| Compound | Symmetry | Functional | Remark | Result | lab value |
|---|---|---|---|---|---|
| Be11C4N2 | No. 12 | HSE06 | - | computed minimum vertical gap between the valence and conduction bands 2.57 eV | - |
| CuSc3SiS7 | P63 | r²SCANh | - | computed minimum vertical gap between the valence and conduction bands 2.52 eV; density ρ 3.42 g/cc; ΔE vs. competing phases 96 meV per atom | - |
| Li2Pt(OH)6 | P-3 | HSE06 | - | computed minimum vertical gap between the valence and conduction bands 4.64 eV | - |
| BaPbAs2O8 | No. 150 | r²SCAN | - | computed minimum vertical gap between the valence and conduction bands 1.98 eV | - |
| CrO5As | No. 85 | r²SCAN+U | - | computed minimum vertical gap between the valence and conduction bands 1.94 eV | - |
| K2P3 | No. 69 | HSE06 | - | computed minimum vertical gap between the valence and conduction bands 1.28 eV | - |
| MgKSb | No. 129 | HSE06 | - | computed minimum vertical gap between the valence and conduction bands 1.87 eV | - |
| Mn2AsO6 | No. 1 | r²SCAN+U | - | computed minimum vertical gap between the valence and conduction bands 1.29 eV | - |
| CuBa2O2Cl | No. 186 | HSE06 | - | computed minimum vertical gap between the valence and conduction bands 4.00 eV | - |
| DyRbO2 | No. 166 | HSE06 | 4f levels left out | computed minimum vertical gap between the valence and conduction bands 5.23 eV | - |
| Cu2SO4 | No. 70 | HSE06 | - | computed minimum vertical gap between the valence and conduction bands 3.13 eV | - |
| Sn2InK | No. 19 | HSE06 | - | computed minimum vertical gap between the valence and conduction bands 0.81 eV | - |
| AlCdLiF6 | No. 149 | r²SCAN+rVV10 | - | computed minimum vertical gap between the valence and conduction bands 5.95 eV | - |
| TlAuBr2Cl2 | C2/c | HSE06 | - | computed minimum vertical gap between the valence and conduction bands 2.38 eV | - |
| AsSeS | No. 43 | HSE06 | - | computed minimum vertical gap between the valence and conduction bands 2.00 eV | - |
| BiCaLi | No. 216 | r²SCANh | - | computed minimum vertical gap between the valence and conduction bands 2.31 eV; density ρ 4.51 g/cc | - |
| ThMgF6 | No. 225 | HSE06 | - | computed minimum vertical gap between the valence and conduction bands 9.18 eV | - |
| TaO(BO3) | Pmma | HSE06 | - | computed minimum vertical gap between the valence and conduction bands 4.98 eV; computed fundamental gap including spin–orbit effects 4.64 eV; density ρ 5.89 g/cc; ΔE vs. competing phases 46 meV per atom | TaO(BO3) (behierite, I41/amd): density 7.86 g/cm³ |
| NbCaO2N | No. 24 | HSE06 | - | computed minimum vertical gap between the valence and conduction bands 1.87 eV | - |
| Ti2Sr2BaO7 | No. 139 | r²SCAN | - | computed minimum vertical gap between the valence and conduction bands 2.47 eV | - |
| wurtz-kesterite SnZnLi2Se4 | - | HSE06 | - | computed minimum vertical gap between the valence and conduction bands 2.60 eV | band gap 1.87 eV (monoclinic) |
| YLuS3 | No. 62 | HSE06 | - | computed minimum vertical gap between the valence and conduction bands 3.45 eV | - |
| CsSrBr3 | Imma | HSEsol | - | computed minimum vertical gap between the valence and conduction bands 5.62 eV; density ρ 3.82 g/cc; ΔE vs. competing phases 12 meV per atom | - |
| SrGeOsO6 | No. 149 | r²SCAN | - | computed minimum vertical gap between the valence and conduction bands 0.44 eV | - |
| TmO3H3 | No. 9 | HSE06 | 4f levels left out | computed minimum vertical gap between the valence and conduction bands 6.64 eV | - |
| orthorhombic LaGaO3 | Pnma | PBE | - | computed minimum vertical gap between the valence and conduction bands 3.44 eV | band gap 4.4 eV (orthorhombic perovskite) |
| Ra2MnIF5 | Immm | HSE06 | - | computed minimum vertical gap between the valence and conduction bands 5.31 eV; density ρ 6.22 g/cc | - |
| FeSbO4 | No. 109 | HSE06 | - | computed minimum vertical gap between the valence and conduction bands 3.13 eV; density ρ 6.08 g/cc | FeSbO4 (rutile, P42/mnm): density 6 g/cm³ (powder) |
| Be4MgSiP2 | No. 166 | r²SCAN | - | computed minimum vertical gap between the valence and conduction bands 1.33 eV | - |
| CrSO5H | No. 9 | PBE | - | computed minimum vertical gap between the valence and conduction bands 1.80 eV | - |
| BiTe2Br4 | P-1 | HSE06 | - | computed minimum vertical gap between the valence and conduction bands 1.42 eV | - |
| TiO2-II | Pbcn | HSE06 | - | computed minimum vertical gap between the valence and conduction bands 4.25 eV | TiO2 (anatase, I41/amd): smallest direct gap 3.5 eV |